formula, case, functional, remark, ΔBE(Cl 2p3/2) vs. Cl bonded to Ge in GeCl4(g) [eV]
amorphous HfO2 with 6.7 OH per nm², "Cl atom (bonded to Ge; accepting an H bond from O; one of 3 alike) of intact adsorbed GeCl4, coverage 0.84 per nm²", HSE06 ΔSCF on r2SCAN+rVV10 geometries, "not checked against measurements; one small patch, and a learned potential made the glass; at best metastable, as a reacted form is lower", -3.50